When amorphous Ge26Se61S13 is calculated with r2SCAN+rVV10 (remark: a learned potential made the glass; this method failed its lab check; its conductivities tend to be low), the Allen-Feldman thermal conductivity (600 K) is 0.136 W/(m K). When titanium replacing hafnium (TiHf) in non-crystalline Al0.25Hf0.125O0.625 is calculated with HSE06 hybrid DFT (remark: this method missed its lab check; a learned potential made the glass; only 3 of 6 sites gave a value; often inside a band), the standard deviation over sites of the vertical level above valence band (charge -1 to -2) is 0.19 eV.